Formula & Symmetry & Theory & Remark & Magnetization M [μB per atom] \\
\hline
TiWTc$_2$ & F$\bar{4}$3m & r2SCAN meta-GGA & - & 0.00 \\
PdPtBe & P4/mmm & r2SCAN meta-GGA & the magnetic order is undecided & 0.04 \\